Compound & Space group & System & Functional & Remark & Result & measured \\
\hline
Nb3Au & Pm-3n & Sb on the Nb site (SbNb), 2.08% Sb substitution & HSEsol & - & density of states within about 0.4 eV of the Fermi energy 0.832 states/eV per atom & - \\
KN3 (10-10) & R-3m & thickness t = 10.7 Å & mBEEF & doubtful: it includes the strain energy of another functional's geometry & surface energy σ 0.37 J/m² & - \\
Ru5Ni3 & P-6m2 & (11-20) surface, 6.6 Å film & PBEsol & - & density of states within about 0.2 eV of the Fermi energy 1.614 states/eV per atom & - \\
Co4PtAl5 & P4/mmm & neutral missing Al atom (VAl) (site 1 of 3), 40 atoms per supercell & r2SCAN & - & density of states within about 0.4 eV of the Fermi energy 0.387 states/eV per atom & - \\
Ga3Al5PAs7 & Pm & neutral missing As atom (VAs) (site 7 of 7), 32 atoms per supercell & SCAN+rVV10 & - & highest spin moment of any atom 0.131 Bohr magnetons & - \\
CdBr2 & P63mc & sheet, 2 layers & HSE12s & - & calculated smallest valence-to-conduction band gap at the same k-point 4.459 eV; harmonic mean of the directional hole effective masses 0.992 m_e & bulk CdBr2 (R-3m): band gap = 4.5 eV \\
Pd2Au & C2/c & - & OFR2 & - & density of states within about 0.2 eV of the Fermi energy 1.758 states/eV per atom & - \\
Tl2ReCl2Br4 & C2/m & (110) surface, 23.0 Å film & r2SCAN+rVV10 & not the ground state & IP 6.05 eV & - \\
LaRh2GaGe & I4mm & - & HSE06 & - & density of states within about 0.4 eV of the Fermi energy 0.382 states/eV per atom & - \\
In2GaTe2Se & I4mm & neutral antisite Se on the Te sublattice (SeTe) (next to 1 Ga and 5 In), 30 atoms per supercell & HSE06 & - & density of states within about 0.4 eV of the Fermi energy 0.381 states/eV per atom & - \\
Rb2PuCl6 & P-3m1 & Bi on the Pu site (BiPu), 16.7% Bi substitution & PBEsol & - & lattice parameter a 7.242 angstrom; c 5.893 angstrom; mean dopant–neighbour distance over the 6 closest atoms 2.697 angstrom; relative change in volume per atom 0.424 % & - \\
Hf6CuZn5 & C2/m & Au on the Zn site (AuZn) (site 1 of 3), substitution level 1/10 & mBEEF & - & density of states within about 0.4 eV of the Fermi energy 0.656 states/eV per atom & - \\